First-principles data

(101)-oriented α-cristobalite SiO2 with a single-silanol surface concentration of 4.9 × 10¹⁴ cm⁻², N atom (in C8H21HfN2O; bonded to 2 C and Hf; one of 2 alike) of the adsorbed product of the step O-Hf(NEt2)3* + H2O → O-Hf(NEt2)2(OH)* + HNEt2 (earlier: Hf(NEt2)4 binds at O-H and loses NEt2 as HNEt2), coverage 0.61 per nm²
functional: r2SCAN+rVV10
remark: the product may have lower forms
N-C bond length (min): 1.45 Å
longest N–C bond length: 1.46 Å
interatomic distance between bonded N and Hf atoms: 2.01 Å
vertical distance above the highest heavy atom of the adsorbate-free surface: 2.6 Å